Simulation summary

orthorhombic intermetallic V5Ru [Cmmm, no. 65]
functional: PET-MAD-S 1.6 (machine-learned potential)
formation energy per atom: -0.24 eV/atom

orthorhombic intermetallic LaTaFeSn2 [Cmme, no. 67], (1+1) SL
functional: PBEsol
formation energy per atom: -0.16 eV/atom

tetragonal barium magnesium copper antimonide (Ba2MgCu3Sb4) [P-4m2, no. 115]
functional: PBEsol
formation energy per atom: -0.56 eV/atom

cubic intermetallic Cr4CoRh [F-43m, no. 216], (1+1) SL
functional: HSE06
formation energy per atom: 0.94 eV/atom

orthorhombic ordered Hf1.5Ti1.5Al [Pmm2, no. 25], (1+1) SL
functional: PBEsol
formation energy per atom: -0.21 eV/atom

Nb2Fe [I4/mmm]
functional: LDA
formation energy per atom: -0.03 eV/atom

In3GaTeSeS2 [Pm], 3 + 3 superlattice
functional: r²SCAN
remark: doubtful: it includes the strain energy of another functional's geometry
formation energy per atom: -0.57 eV/atom

tetragonal ordered ZnS0.25Se0.25Te0.5 [I-4, no. 82]
functional: PBEsol
formation energy per atom: -0.55 eV/atom

rhombohedral Sc4RuCuAgGa [R-3m, no. 166], (2+2) SL
functional: PBEsol
formation energy per atom: -0.48 eV/atom

tetragonal intermetallic Ti4CrWAl4 [P4/m, no. 83]
functional: OFR2
remark: doubtful: it includes the strain energy of another functional's geometry
formation energy per atom: -0.18 eV/atom

rhombohedral Sc4CuAuZnAl [R-3m, no. 166], (2+2) SL
functional: r2SCAN+SOC
remark: doubtful: it includes the strain energy of another functional's geometry
formation energy per atom: -0.51 eV/atom

orthorhombic TiNiPt2AlGa [Pmm2, no. 25], (2+2) SL
functional: PBEsol
formation energy per atom: -0.68 eV/atom